Compound, Symmetry, Functional, Remark, ΔE_f [eV atom⁻¹]
Ca2AgCu2, "C2/c, no. 15", AM05, doubtful: it includes the strain energy of another functional's geometry, -0.10
Y5Ir2Sb, "I4/mcm, no. 140", WC, doubtful: it includes the strain energy of another functional's geometry, -0.83
LaAlTa2O8, "P2, no. 3", GGA-PBEsol, -, -3.05
Ti3Re8Al, "P3m1, no. 156", HSE, doubtful: it includes the strain energy of another functional's geometry, -0.23
Co3NiAl3, "R3m, no. 160", PET-OMat-S (machine-learned potential), -, -0.09
IrCo4Al5, P4/mmm, HSE, doubtful: it includes the strain energy of another functional's geometry, -0.59
KAcCl4, "Fd-3m, no. 227", HSE, -, -2.45
Cu6TaVTe8, "P-4m2, no. 115", HSE, doubtful: it includes the strain energy of another functional's geometry, -0.38
ordered Mg2In2.5Ga0.5, "P4/mmm, no. 123", HSE, doubtful: it includes the strain energy of another functional's geometry, -0.09
Ta2Ru3IrAl2, "P4mm, no. 99", r2SCAN+SOC, doubtful: it includes the strain energy of another functional's geometry, -0.73
ordered NaIn0.5Ga0.5S2, "I-4, no. 82", r²SCAN, -, -1.12
ordered AlAs0.6P0.2Sb0.2, "Cm, no. 8", MACE-MPA-0 (machine-learned potential), -, -0.43